Calculated properties

Within LDA, a 2D form of WSSe is found to have a ΔH_f of -0.77 eV per atom.
Within PBE, Pd2Ni2SeSTe2 (space group P3m1) (2 + 2 superlattice) is found to have a ΔH_f of -0.21 eV per atom.